DFT results

CuSc2InS4 [Cmcm] by DFT (r2SCAN) => V/N 20.1 Å3/atom
Cs3TlSe3 [C2/m] by r²SCAN+rVV10 => V/N 41.4 Å3/atom
C16H20CuN14 [P-1] by r²SCAN+rVV10 => V/N 8.7 Å3/atom
Ag2Au6Sn [C2/m] by DFT (r2SCAN) => V/N 18.3 Å3/atom